With r2SCAN+rVV10 shifted to the HSE06 gap, we obtain for MgAl2I8 (C2/m) a photon energy at which the direct absorption coefficient reaches 1 μm⁻¹ of 3.99 eV, a calculated onset energy in excess of the band gap E_g of 0.24 eV, a photon energy at which the direct absorption coefficient reaches 10 μm⁻¹ of 4.80 eV, a direct absorption coefficient at 589 nm of 0.00 per μm and a η_max of an ideal 0.5 μm thick solar cell (direct transitions only) of 0.1 %.
Calculations on SrCrF4 (I4/mcm) with r2SCAN+U shifted to the HSE06 gap yield a photon energy at which the direct absorption coefficient reaches 1 μm⁻¹ of 5.52 eV, a calculated onset energy in excess of the band gap E_g of 1.18 eV, a photon energy at which the direct absorption coefficient reaches 10 μm⁻¹ of 9.19 eV, a direct absorption coefficient at 589 nm of 0.00 per μm and a η_max of an ideal 0.5 μm thick solar cell (direct transitions only) of 0.0 %.
Calculations on Cs2PaBr5Cl (I4mm) with r2SCAN+rVV10 shifted to the HSE06 gap yield a photon energy at which the direct absorption coefficient reaches 1 μm⁻¹ of 4.44 eV, a calculated onset energy in excess of the band gap E_g of 1.13 eV, a photon energy at which the direct absorption coefficient reaches 10 μm⁻¹ of 6.22 eV, a direct absorption coefficient at 589 nm of 0.00 per μm and a η_max of an ideal 0.5 μm thick solar cell (direct transitions only) of 0.0 %.
Calculations on Mg2Se3O8 (C2/c) with r2SCAN shifted to the HSE06 gap yield a photon energy at which the direct absorption coefficient reaches 1 μm⁻¹ of 5.46 eV, a calculated onset energy in excess of the band gap E_g of 0.02 eV, a photon energy at which the direct absorption coefficient reaches 10 μm⁻¹ of 5.48 eV, a direct absorption coefficient at 589 nm of 0.00 per μm and a η_max of an ideal 0.5 μm thick solar cell (direct transitions only) of 0.0 %.
With r2SCAN shifted to the HSE06 gap, we obtain for Tl2Hg(SeO3)2 (R-3m) a photon energy at which the direct absorption coefficient reaches 1 μm⁻¹ of 3.50 eV, a calculated onset energy in excess of the band gap E_g of 0.21 eV, a photon energy at which the direct absorption coefficient reaches 10 μm⁻¹ of 4.50 eV, a direct absorption coefficient at 589 nm of 0.00 per μm and a η_max of an ideal 0.5 μm thick solar cell (direct transitions only) of 1.2 %.
With r2SCAN+rVV10 shifted to the HSE06 gap, we obtain for C4H2N4S4 (C2/c) a photon energy at which the direct absorption coefficient reaches 1 μm⁻¹ of 4.35 eV, a calculated onset energy in excess of the band gap E_g of 0.02 eV, a photon energy at which the direct absorption coefficient reaches 10 μm⁻¹ of 4.73 eV, a direct absorption coefficient at 589 nm of 0.00 per μm and a η_max of an ideal 0.5 μm thick solar cell (direct transitions only) of 0.0 %.
Calculations on PbUNbO6 (P-31c) with r2SCAN+U shifted to the HSE06 gap yield a photon energy at which the direct absorption coefficient reaches 1 μm⁻¹ of 4.08 eV, a calculated onset energy in excess of the band gap E_g of 1.03 eV, a photon energy at which the direct absorption coefficient reaches 10 μm⁻¹ of 4.59 eV, a direct absorption coefficient at 589 nm of 0.00 per μm and a η_max of an ideal 0.5 μm thick solar cell (direct transitions only) of 0.6 %.
Calculations on Ba2MgMo4(P2O7)4 (P1) with r2SCAN+U shifted to the HSE06 gap yield a photon energy at which the direct absorption coefficient reaches 1 μm⁻¹ of 2.93 eV, a calculated onset energy in excess of the band gap E_g of 0.16 eV, a photon energy at which the direct absorption coefficient reaches 10 μm⁻¹ of 5.64 eV, a direct absorption coefficient at 589 nm of 0.00 per μm and a η_max of an ideal 0.5 μm thick solar cell (direct transitions only) of 3.0 %.
With r2SCAN+rVV10 shifted to the HSE06 gap, we obtain for BaB2H6 (R3m) a photon energy at which the direct absorption coefficient reaches 1 μm⁻¹ of 5.10 eV, a calculated onset energy in excess of the band gap E_g of 0.29 eV, a photon energy at which the direct absorption coefficient reaches 10 μm⁻¹ of 5.74 eV, a direct absorption coefficient at 589 nm of 0.00 per μm and a η_max of an ideal 0.5 μm thick solar cell (direct transitions only) of 0.0 %.
With r2SCAN+U shifted to the HSE06 gap, we obtain for PbCd2CoF8 (P2/m) a photon energy at which the direct absorption coefficient reaches 1 μm⁻¹ of 4.86 eV, a calculated onset energy in excess of the band gap E_g of 0.28 eV, a photon energy at which the direct absorption coefficient reaches 10 μm⁻¹ of 5.63 eV, a direct absorption coefficient at 589 nm of 0.00 per μm and a η_max of an ideal 0.5 μm thick solar cell (direct transitions only) of 0.0 %.
With r2SCAN shifted to the HSE06 gap, we obtain for SrCaAl2Si2N6 (P1) a photon energy at which the direct absorption coefficient reaches 1 μm⁻¹ of 5.12 eV, a calculated onset energy in excess of the band gap E_g of 0.48 eV, a photon energy at which the direct absorption coefficient reaches 10 μm⁻¹ of 5.51 eV, a direct absorption coefficient at 589 nm of 0.00 per μm and a η_max of an ideal 0.5 μm thick solar cell (direct transitions only) of 0.0 %.
Calculations on C3H9Li2NO7S (P-1) with r2SCAN+rVV10 shifted to the HSE06 gap yield a photon energy at which the direct absorption coefficient reaches 1 μm⁻¹ of 7.31 eV, a calculated onset energy in excess of the band gap E_g of 0.12 eV, a photon energy at which the direct absorption coefficient reaches 10 μm⁻¹ of 7.92 eV, a direct absorption coefficient at 589 nm of 0.00 per μm and a η_max of an ideal 0.5 μm thick solar cell (direct transitions only) of 0.0 %.
Calculations on KNa2NiO2 (P21/c) with r2SCAN shifted to the HSE06 gap yield a photon energy at which the direct absorption coefficient reaches 1 μm⁻¹ of 3.30 eV, a calculated onset energy in excess of the band gap E_g of 0.18 eV, a photon energy at which the direct absorption coefficient reaches 10 μm⁻¹ of 3.34 eV, a direct absorption coefficient at 589 nm of 0.00 per μm and a η_max of an ideal 0.5 μm thick solar cell (direct transitions only) of 0.9 %.
Calculations on Li4BeH6 (Cc) with r2SCAN shifted to the HSE06 gap yield a photon energy at which the direct absorption coefficient reaches 1 μm⁻¹ of 5.96 eV, a calculated onset energy in excess of the band gap E_g of 0.29 eV, a photon energy at which the direct absorption coefficient reaches 10 μm⁻¹ of 6.13 eV, a direct absorption coefficient at 589 nm of 0.00 per μm and a η_max of an ideal 0.5 μm thick solar cell (direct transitions only) of 0.0 %.
Calculations on C14H14Cl2N4Zn (P21) with r2SCAN+rVV10 shifted to the HSE06 gap yield a photon energy at which the direct absorption coefficient reaches 1 μm⁻¹ of 5.29 eV, a calculated onset energy in excess of the band gap E_g of 0.01 eV, a photon energy at which the direct absorption coefficient reaches 10 μm⁻¹ of 5.39 eV, a direct absorption coefficient at 589 nm of 0.00 per μm and a η_max of an ideal 0.5 μm thick solar cell (direct transitions only) of 0.0 %.
With r2SCAN shifted to the HSE06 gap, we obtain for FrBa2Nb3O10 (P4/mmm) a photon energy at which the direct absorption coefficient reaches 1 μm⁻¹ of 3.77 eV, a calculated onset energy in excess of the band gap E_g of 1.02 eV, a photon energy at which the direct absorption coefficient reaches 10 μm⁻¹ of 4.28 eV, a direct absorption coefficient at 589 nm of 0.00 per μm and a η_max of an ideal 0.5 μm thick solar cell (direct transitions only) of 0.2 %.